AB-type thermal ALD process (A = Ti(CH3)Cl3, B = Si2H6) for TiSi2 on Si-terminated TiSi2(111) in the C54 structure, doses: 10 Pa for 2 s then 100 Pa for 10 s, with 5 s purges by a mean-field microkinetic model on r2SCAN+rVV10//rev-vdW-DF2 (worse than guessing on published processes) (remark: this model missed its lab check; the model has no sink for the precursor's carbon, so any that stays limits growth; saturation is unsure, as dense layers rebuild the surface; no growth of TiSi2, with solid SiC favoured; that may be false, as this functional puts deposition too far uphill) => net Si growth per cycle at 100 °C 0.00 atoms/nm², net Ti growth per cycle at 100 °C 0.00 atoms/nm², net Si growth per cycle at 200 °C 0.00 atoms/nm², net Ti growth per cycle at 200 °C 0.00 atoms/nm², net Si growth per cycle at 300 °C 0.00 atoms/nm², net Ti growth per cycle at 300 °C 0.00 atoms/nm²
thermal ALD of TaSi2 on Si-terminated TaSi2(10-12) from TaF5, then SiH3N(CH3)2, doses: 10 Pa for 2 s then 100 Pa for 10 s, with 5 s purges by a mean-field microkinetic model on RPBE//rev-vdW-DF2 (worse than guessing on published processes) (remark: this model missed its lab check; some by-products' volatility is assumed; saturation is unsure, as dense layers rebuild the surface; no growth of TaSi2; that may be false, as this functional puts deposition too far uphill) => net Si growth per cycle at 400 °C 0.00 atoms/nm², net Ta growth per cycle at 400 °C 0.00 atoms/nm²
thermal ALD of WSi2 on the Si-terminated (112) face of WSi2 in its tetragonal structure (W(CH3)6 pulse then SiH4 pulse), doses: 10 Pa for 2 s then 100 Pa for 10 s, with 5 s purges by a mean-field microkinetic model on r2SCAN+rVV10//rev-vdW-DF2 (worse than guessing on published processes) (remark: this model missed its lab check; growth from the precursor alone may be false; the model has no sink for the precursor's carbon, so any that stays limits growth; saturation is unsure, as dense layers rebuild the surface; no growth of WSi2, with solid WC favoured; that may be false, as this functional puts deposition too far uphill; not yet steady) => net Si growth per cycle at 100 °C -0.0065 atoms/nm², net W growth per cycle at 100 °C 0.00 atoms/nm²